Compound & Case & Functional & Remark & Principal ¹¹B hyperfine value (smallest in size) [MHz] & Principal ¹¹B hyperfine value (middle in size) [MHz] & Principal ¹¹B hyperfine value (largest in size) [MHz] & Core-polarization part of the isotropic ¹¹B hyperfine coupling [MHz] \\
\hline
zinc blende BN & interstitial H atom neighboring a N vacancy defect, charge +1, spin 1/2, about C3v symmetry, nucleus: B with 4 N at 1.55 to 1.56 Å, 3.51 Å from the atom with the most spin, mean of 3 alike & HSE06 & in a test radical the isotropic part was over 25% off the all-electron value & 5.60 & 5.77 & 8.67 & -0.74 \\